DFT results

formula, case, theory, remark, "log10 of the rate in s⁻¹ at which a free site reacts over the barrier with the gas at 1 Torr, 350 °C", "log10 k_ads→TS (s⁻¹) at 150 °C, adsorbed state as reactant", "log10 k_ads→TS (s⁻¹) at 250 °C, adsorbed state as reactant", "log10 k_ads→TS (s⁻¹) at 350 °C, adsorbed state as reactant"
defective α-AlF3(01-12) surface with one AlF3 added as an ad-unit, "ligand transfer F* + GaCl3 → Cl* + GaFCl2, which hands Cl to the added Al atom (originally bonded to 5 F), 1.92 nm² supercell", transition-state theory on rev-vdW-DF2//r2SCAN+rVV10, r2SCAN+rVV10 missed its lab check on barriers; a higher saddle may lie on the way; a lower path may exist; the barrier may be largely the molecule's release from another site; the products lie above the transition state, -1.5, -7.6, -3.5, -0.7